[LAK on r2SCAN geometries] amorphous InGaZnO4 (cooled at 270 K/ps), O atom (bonded to 1 In and 2 Ga; 3.57 Å from the defect) at interstitial H (charge -1; as a hydroxyl; nearest metals Ga at 2.5 Å, Zn at 2.6 Å, Ga at 2.6 Å, In at 2.8 Å and Ga at 3.0 Å) (remark: such values missed their lab check; a learned potential made the glass; metals trap two of the electrons, and in HSE06 such forms are almost never as stable as charge +1; includes a lasting rearrangement of the glass): quadrupole coupling C_Q of ¹⁷O = 5.55 MHz